First-principles data

Task: estimate the r²SCAN result for the (110) B2 MgAu surface.
Answer: E_vac − EF 4.09 eV

Task: estimate the r²SCAN result for Ag2Au3S5 in C2/m.
Answer: ρ 7.46 g/cm^3, formation energy ΔEcp relative to the most competing phases 4 meV atom⁻¹ and cohesive energy of the solid 3.20 eV per atom

Q: What does RPBE give for Er3Pt2 in P-3m1 (compare: mixture) (remark: 4f levels left out)?
A: The V_RPBE is 24.82 Å3/atom and the energy of formation E_f at the RPBE level is -1.070 eV per atom.

Task: estimate the r2SCAN+rVV10 result for tetragonal GaAlSb2 in I-42d.
Answer: enthalpy of formation -0.22 eV per atom